First-principles data

TaCo4Ge5 (space group P4/mmm, #123); DFT (PBEsol) (remark: without LO-TO splitting); highest-frequency Γ mode without LO–TO splitting 241 cm⁻¹
Pt4Co4Al (space group I4/mmm); r2SCAN meta-GGA (remark: without LO-TO splitting); highest-frequency Γ mode without LO–TO splitting 349 cm⁻¹
MgHg4Se2Te3 (space group R3m, #160); MACE-MPA-0 (machine-learned potential) (remark: without LO-TO splitting); highest-frequency Γ mode without LO–TO splitting 241 cm⁻¹
Mn6FeGaC2 (space group Fm-3m); MACE-MPA-0 (machine-learned potential) (remark: without LO-TO splitting); highest-frequency Γ mode without LO–TO splitting 566 cm⁻¹
cesium hexachlorotantalate (CsTaCl6) (space group C2/m, #12); PET-OMat-S (machine-learned potential) (remark: without LO-TO splitting); highest-frequency Γ mode without LO–TO splitting 363 cm⁻¹
SrTeSe2 (space group P4mm, #99); PET-OMat-S (machine-learned potential) (remark: without LO-TO splitting); highest-frequency Γ mode without LO–TO splitting 148 cm⁻¹
ScCuO3 (space group R-3c, #167); DFT (PBEsol) (remark: without LO-TO splitting); highest-frequency Γ mode without LO–TO splitting 632 cm⁻¹
Cs2NbVS4 (space group P-6m2, #187); DFT (PBEsol) (remark: without LO-TO splitting); highest-frequency Γ mode without LO–TO splitting 413 cm⁻¹
LaAu2Li2 (space group I4/mmm, #139); HSE06 hybrid DFT (remark: without LO-TO splitting); highest-frequency Γ mode without LO–TO splitting 365 cm⁻¹
TaCu6Al5 (space group Cmmm, #65); MACE-MPA-0 (machine-learned potential) (remark: without LO-TO splitting); highest-frequency Γ mode without LO–TO splitting 368 cm⁻¹
Zr6SiAs2 (space group P-62m); DFT (PBEsol) (remark: without LO-TO splitting); highest-frequency Γ mode without LO–TO splitting 433 cm⁻¹
Sc4In2AlN7 (space group I4mm, #107); MACE-MPA-0 (machine-learned potential) (remark: without LO-TO splitting); highest-frequency Γ mode without LO–TO splitting 700 cm⁻¹
Ag4InSnSb2 (space group P-4m2); PET-MAD-S 1.6 (machine-learned potential) (remark: without LO-TO splitting); highest-frequency Γ mode without LO–TO splitting 133 cm⁻¹
Ca2IrO4 (space group I4/mmm, #139); BEEF-vdW (remark: without LO-TO splitting); highest-frequency Γ mode without LO–TO splitting 709 cm⁻¹
HfRh4Zn2Si (space group P4/mmm); DFT (PBEsol) (remark: without LO-TO splitting); highest-frequency Γ mode without LO–TO splitting 295 cm⁻¹
Y3Ag2Al7 (space group R-3m, #166); PET-MAD-S 1.6 (machine-learned potential) (remark: without LO-TO splitting); highest-frequency Γ mode without LO–TO splitting 368 cm⁻¹
In4Al3P5As2 (space group R3m, #160); PET-MAD-S 1.6 (machine-learned potential) (remark: without LO-TO splitting); highest-frequency Γ mode without LO–TO splitting 447 cm⁻¹
Fe4Ni (space group I4/m); SevenNet-l3i5 (machine-learned potential) (remark: without LO-TO splitting); highest-frequency Γ mode without LO–TO splitting 231 cm⁻¹
MgZn3Hg2S2Se4 (space group Cm, #8); PET-OMat-S+D3(BJ) (machine-learned potential) (remark: without LO-TO splitting); highest-frequency Γ mode without LO–TO splitting 348 cm⁻¹
MgTiN2 (space group I41/amd, #141); DFT (PBEsol) (remark: without LO-TO splitting); highest-frequency Γ mode without LO–TO splitting 590 cm⁻¹
Y3AuIn5 (space group P-62m); MACE-MPA-0 (machine-learned potential) (remark: without LO-TO splitting); highest-frequency Γ mode without LO–TO splitting 147 cm⁻¹
Ta5Ni (space group C2/m, #12); EAM (force field) (remark: without LO-TO splitting); highest-frequency Γ mode without LO–TO splitting 192 cm⁻¹
K2MgCl2Br2 (space group I4/mmm, #139); PET-OMat-S (machine-learned potential) (remark: without LO-TO splitting); highest-frequency Γ mode without LO–TO splitting 262 cm⁻¹
Co2IrNi3Ga2 (space group P-4m2, #115); SevenNet-l3i5 (machine-learned potential) (remark: without LO-TO splitting); highest-frequency Γ mode without LO–TO splitting 245 cm⁻¹